{"compound": "cubic GaMn4Se4S4", "space_group": "F-43m", "method": "r2SCAN+rVV10", "average volume per atom [Å³ per atom]": 19.6}
{"compound": "Ru4Ge3", "space_group": "I-43d", "method": "DFT (r2SCAN)", "D_calc [g/cm3]": 10.16, "energy relative to competing phases [meV per atom]": 328, "cohesive energy (E_coh) [eV atom⁻¹]": 5.17, "total density of states (TDOS) at E_F [per eV per atom]": 1.15}
{"compound": "Ga2GeSiTe2", "space_group": "R3m", "system": "(0001) surface", "method": "r2SCAN+rVV10", "γ_surf [J m-2]": 0.13}
{"compound": "SrCa(O2)(OH)2", "space_group": "P-1", "method": "DFT (r2SCAN)", "magnetic moment per atom [μB/atom]": 0.00}